Computed values

formula; space group; system; method; remark; shortest Er–N bond length, q = +2 [Å]; off-center distance of the Er dopant, charge state +2 [Å]
ScAl7N8; Cm; Er on Sc's site, an ordered alloy; DD-RSH-CAM; this charge state isn't settled; 2.11; 0.14